Calculated properties

rev-vdW-DF2 with HSE06 band edges gives F at the C position in B4C in Cm, #8 (at the 2a Wyckoff position, CN = 4 (B), d_avg = 1.56 Å, Δμ_i = 0 for all exchanged species, referenced to the pure elements) (remark: not checked against measurements) a formation energy with the Fermi level at midgap of 1.04 eV and a defect charge state q (E_F at midgap) of -1 e.

r2SCAN meta-GGA gives an O atom (bonded to 1 In, 1 Ga and 2 Zn; 3.28 Å from the defect) at interstitial H (charge -1; as H on metal; nearest metals Zn at 1.7 Å, Zn at 1.8 Å, Ga at 3.0 Å, Ga at 3.0 Å and Zn at 3.2 Å) in a-InGaZnO4 (remark: not checked against measurements; a learned potential made the glass; usually not the lowest form at this charge; without the cell's charged background, about 0.2 eV higher per unit of positive charge; with the core hole its sign may differ) an initial-state contribution to the O 1s binding energy shift from the average over O atoms in the defect-free film of 1.01 eV and an O 1s BE shift (initial state only, same atom, defective minus pristine) of -0.12 eV.

RPBE//rev-vdW-DF2 gives CH3NCH2(ads) → CH3NCH(ads) + H(ads) on hexagonal MoSi2(10-11) (Si termination) an E_a from the adsorbed reactant of 1.00 eV and a transition-state energy relative to the gas-phase reactant of 0.07 eV.

HSE06 (relaxed in HSE06) + transition-state theory with r2SCAN prefactors gives H interstitial in amorphous In-Ga-Zn-O (In:Ga:Zn = 1:4:1) (174-atom supercell, sample 6) (remark: a learned potential made the glass; the activation energy is too high, to judge by measurements) an Arrhenius activation energy of the defect diffusivity (q = +1, 100–400 °C) of 1.49 eV and a common logarithm of the pre-exponential diffusion constant D₀ in cm² s⁻¹, charge state +1, 100 to 400 °C of -0.8.

r2SCAN+rVV10//rev-vdW-DF2 predicts that solid Hf(C7H15N2O)4 (C7H15N2O has SMILES CCN(C)C([O-])=NC(C)C) (P21/c phase, molecular solid, 4 formula units in each primitive cell) (remark: the same calculation in rev-vdW-DF2 missed its lab check on differences between like compounds) has an energy of sublimation in the static-lattice approximation of 194.4 kJ/mol and a molar enthalpy of sublimation at T = 298 K, taken as the electronic sublimation energy minus 2RT of 189.5 kJ/mol.

ωB97M-V/SMD//B3LYP-D4 predicts that the intermediate in the aqueous cleavage of the Si-H bond of Si(SiH3)(CH3)(OH)-H (a cluster model of silicon with carbon) by HF2⁻ (3 further explicit waters, etchant at 1 mol/L, associative path; at this point: adduct) has a bond order (Wiberg) of the Si–H linkage to the departing fragment of 0.89, an IAO-derived charge of the silicon center of 1.11 e, an IAO partial charge of the leaving hydrogen atom of -0.20 e and a Wiberg index of the Si–F bond just formed of 0.42.

PBEsol ΔSCF on r2SCAN+rVV10 geometries gives a C atom (bonded to 2 O and C, and to O of the surface) of intact adsorbed CF3COOH on hydroxylated (-111) face of monoclinic-phase HfO2 bearing 2.3 terminal and 2.3 bridging OH groups per square nanometer (θ = 0.76 nm⁻²) (remark: not checked against measurements; at best metastable, as a reacted form is lower; a bond of the surface opens) a ΔBE(C 1s) vs. C bonded to 2 O and C in CF3COOH(g) of -1.87 eV.

r2SCAN + T-matrix and Boltzmann transport gives Sb at the Al position in AlN (N_defect = 1E+20 cm-3, zero defect charge) (remark: this method missed its lab check) an average phonon-defect scattering rate at 2 THz due to force-constant changes only of 2.8 ns⁻¹, an average phonon-defect scattering rate at 3 THz due to force-constant changes only of 29 ns⁻¹, an average phonon-defect scattering rate at 4 THz due to force-constant changes only of 270 ns⁻¹, an average phonon-defect scattering rate at 6 THz due to force-constant changes only of 110 ns⁻¹, an average phonon-defect scattering rate at 8 THz due to force-constant changes only of 100 ns⁻¹ and an average phonon-defect scattering rate at 12 THz due to force-constant changes only of 86 ns⁻¹.

rev-vdW-DF2 predicts that the surface reaction CH3C(O)CC(CH)O(ads) + O(ads) → CH2C(O)CC(CH)O(ads) + OH(ads) on Ir(211) has a d_TS(C-H), breaking bond of 1.39 Å, a H-O bond length in the transition state (forming bond) of 1.41 Å, an imaginary frequency of the transition state (magnitude, rigid slab) of 1456 cm-1, a Q_ads^TS (Bader, net) of -1.36 e and a ZPE correction to the forward barrier of -0.15 eV.

GGA-PBEsol gives the band of the symmetric Ge-H stretch of GeH3 bonded to Si (one mode per cell) at the reacting site before the step GeH3* → GeH* + H2(g) (at two bonded surface atoms (Si-GeH3 and Si-H)) on Si(110) with adsorbed H covering the rest of the surface (cell covering 1.3 square nanometres) an average interatomic distance in the bonds that stretch of 1.539 Å.

r2SCAN meta-GGA predicts that off-center substitutional Cl at the Zr site in Al3Zr4 in P6/mmm, #191 (crystallographic Zr site with multiplicity 2 and Wyckoff letter e) has an Ω_rel (supercell size: 189 sites) of -0.4 Å3, a shortest defect–Zr distance of 2.40 Å and a distance of the Cl defect atom from the centre of its site of 0.89 Å.

binary-encounter-Bethe (BEB) theory on Hartree-Fock orbitals with an ωB97M-V threshold gives gaseous InMe2(Me-amd) (name: (N,N'-dimethylacetamidinato)dimethylindium) (remark: not checked against measurements) a rate coefficient for ionization by electron impact (Maxwell–Boltzmann distribution, k_BT_e = 2 eV) of 8.8e-16 m³/s, a rate coefficient for ionization by electron impact (Maxwell–Boltzmann distribution, k_BT_e = 3 eV) of 5.7e-15 m³/s, a rate coefficient for ionization by electron impact (Maxwell–Boltzmann distribution, k_BT_e = 5 eV) of 3.3e-14 m³/s and a rate coefficient for ionization by electron impact (Maxwell–Boltzmann distribution, k_BT_e = 10 eV) of 1.6e-13 m³/s.

optB88-vdW//rev-vdW-DF2 predicts that scission of surface-bound Al(CH3)3 into surface-bound Al(CH3)2 and CH3 on the Al/Sc termination of Al3Sc(111) (remark: the same calculation in rev-vdW-DF2 missed its lab check) has an E_a from the adsorbed reactant of 0.25 eV and a transition-state energy relative to the gas-phase reactant of -0.86 eV.

r2SCAN meta-GGA predicts that an O atom (bonded to 3 In and 1 Zn; 2.89 Å from the defect) at an O vacancy holding two H (charge +2; as one H on metal and a hydroxyl; the missing O was bonded to 1 In and 3 Zn; nearest metals Zn at 1.9 Å, Zn at 2.2 Å, In at 2.3 Å, Zn at 2.8 Å and Zn at 3.1 Å) in a-In-Zn-O (cation ratio In:Zn = 1:5) (remark: such values missed their lab check; a learned potential made the glass) has a NQCC C_Q for ¹⁷O of 3.02 MHz and a quadrupolar asymmetry parameter η_Q of 0.63.

PBEsol (partly with r2SCAN force constants) + T-matrix and Boltzmann transport gives Ga at the Al position in α-Al2O3 in R-3c, #167 (N_defect = 1E+20 cm-3, zero defect charge) (remark: the same calculation in r2SCAN missed its lab check) an average phonon-defect scattering rate at 2 THz due to force-constant changes only of 0.015 ns⁻¹, an average phonon-defect scattering rate at 3 THz due to force-constant changes only of 0.087 ns⁻¹, an average phonon-defect scattering rate at 4 THz due to force-constant changes only of 0.32 ns⁻¹, an average phonon-defect scattering rate at 6 THz due to force-constant changes only of 3.0 ns⁻¹, an average phonon-defect scattering rate at 8 THz due to force-constant changes only of 13 ns⁻¹ and an average phonon-defect scattering rate at 12 THz due to force-constant changes only of 19 ns⁻¹.

r2SCAN meta-GGA predicts that an O atom (bonded to 2 In and 1 Ga; 2.61 Å from the defect) at an O vacancy holding two H (charge 0; as two H on metals; the missing O was bonded to 2 Ga and 1 Zn; nearest metals Ga at 1.9 Å, Zn at 1.9 Å, Ga at 2.2 Å, Ga at 2.8 Å and In at 3.6 Å) in amorphous InGaZnO_x (In/Ga/Zn molar ratio 2/1/1) (remark: such values missed their lab check; a learned potential made the glass; includes a lasting rearrangement of the glass) has a NQCC C_Q for ¹⁷O of 5.46 MHz and a quadrupolar asymmetry parameter η_Q of 0.62.